First-principles data

According to PBEsol, SnGe₂SiO₈ (Cmmm, No. 65) has an εs of 15.1.

At the PBEsol level, rhombohedral perovskite lanthanum aluminium oxide (strained +1.5% in shear between [11̄00] and [112̄0]) shows an εs of 26.4. When unstrained LaAlO3 (perovskite, R-3c) is measured, the static permittivity is 23.4 (at microwave frequency).

According to PBEsol, Ca₂MgPAs (Cmc2₁, No. 36) (under biaxial strain of +1.6% in the (010) plane) has an εs of 16.5.

According to PBEsol, Ge3N2O3 (Cmcm) has an εs of 25.9.